Q: What does r²SCAN give for Ti$_{2}$MnNiRh$_{2}$Al$_{2}$ [P-4m2]?
A: The colour CIELAB (L*) is 78, the colour CIELAB (a*) is 0.00, the colour CIELAB (b*) is -1 and the colour CIELAB (C*) is 1.

Task: estimate the r²SCAN result for Mg$_{3}$TiPt$_{12}$ [P4/mmm].
Answer: colour CIELAB (L*) 85, colour CIELAB (a*) 0.00, colour CIELAB (b*) 2 and colour CIELAB (C*) 2